Simulation summary

r2SCAN run on BaMg2Sb2 (P-3m1, trigonal) finished: shear elastic modulus = 27 GPa, Young's modulus of elasticity = 67 GPa
HSE06 run on strontium lutetium oxide (SrLu2O4) (Pnma, orthorhombic) finished: calculated minimum direct band gap = 5.30 eV, calculated electronic band gap Eg with SOC included = 5.28 eV
a learned potential, harmonic, on a structure that the potential relaxed and DFT didn't run on Li3Sr3Cd (Imm2) finished: lowest Γ-point optical phonon frequency from a machine-learned potential (negative if imaginary) = 48 cm^-1, highest zone-centre mode wavenumber from an ML force field neglecting LO/TO splitting = 305 cm^-1, phonon ω_min over cell-doubling q (ML potential, < 0 if imaginary) = -31 cm^-1, MLIP minimum phonon frequency ω_min (negative if imaginary, otherwise 0) = -31 cm^-1, highest phonon frequency from a machine-learned interatomic potential = 313 cm^-1
r2SCANh run on tetragonal CsN3 (I4/mcm) finished: E_f = -0.2 eV/atom [expt.: formation enthalpy -9.92 kJ/mol]
r2SCAN+rVV10 run on (20-21) MoSn2 surface (P6_222, hexagonal) finished: γ_surf = 1.4 J/m2
r2SCAN+rVV10 run on testibiopalladite (PdSbTe) finished: net magnetization = 0.0 μ_B/atom
Boltzmann equation in r2SCAN run on Sr3In2P4 (C2/c, monoclinic) finished: wave-like tunneling fraction of the lattice thermal conductivity at 300 K from the Boltzmann transport equation with r2SCAN = 16.26 %, max-to-min anisotropy ratio of the phonon thermal conductivity at 300 K from r²SCAN BTE calculations = 1.26, smallest principal value of the lattice thermal conductivity tensor at 300 K from the Boltzmann transport equation with r²SCAN = 1.07 W/m·K, ⟨Γ/ω⟩ (phonon BTE, r2SCAN, 300 K) = 2.97 %, r²SCAN-calculated mean κph at 300 K = 1.18 W/m·K
r2SCAN run on NbMo2O6 (P42/mnm) finished: volume = 12 Å^3/atom
the Boltzmann equation for a metal (on r2SCAN's electron-phonon coupling, with PBEsol's spin-orbit correction) run on In4SbTe3 (I4/mmm) finished: r2SCAN electron mean free path at 300 K, including any spin-orbit correction = 8.2 nm, phonon contribution to the electrical resistivity at 300 K at the r2SCAN level, with any spin-orbit coupling (SOC) correction included = 19.35 μΩ·cm, r2SCAN resistivity of a square wire of width 8 nm at 300 K, including any spin-orbit correction = 29.8 μΩ·cm, electron Drude lifetime τD at T = 300 K from r2SCAN, with spin–orbit correction if any = 7.0 fs, resistivity anisotropy ρ_max/ρ_min = 1.07, ρph(300 K) along the most conductive axis = 18.92 μΩ·cm
r2SCAN run on Ag2HgGeSeS3 (Pmn21), (120) surface finished: γ_surf = 0.2 J/m2
the bands' velocities (r2SCAN, with PBEsol's spin-orbit correction) run on LiHfPd (P4/nmm, tetragonal) finished: ħω_p (r²SCAN) = 3.53 eV
r2SCAN run on Ta7Mo5 (P4/mmm, tetragonal) finished: shear elastic modulus = 63 GPa, Young's modulus of elasticity = 174 GPa